Simulation summary

a 2-atom Mo cluster on Si(100)-(2×1), with one OH and one H on each dimer, and every OH on the same side of the row, lowest form found, including any reaction with the surface | HSE06+D3(BJ)//r²SCAN+rVV10 (remark: the same calculation in r2SCAN+rVV10 missed its lab check; an atom lies within the surface; includes the cost of raising sunken adatoms to the surface; it reacts with the surface, and a lower structure may well be missing) | binding energy per atom against isolated adatoms (positive if bound): 0.53 eV
Rh_2/β-Si3N4(0001) (bare surface), most stable configuration found, no reaction with the surface | PBEsol (remark: the same calculation in r2SCAN+rVV10 missed its lab check; the surface is metastable, as it has a lower form) | binding energy per atom against isolated adatoms (positive if bound): 0.13 eV | energy to detach one atom as an isolated adatom: 0.25 eV | energy per atom relative to the bulk metal: 0.67 eV | binding energy per atom against free atoms (positive if bound): 6.01 eV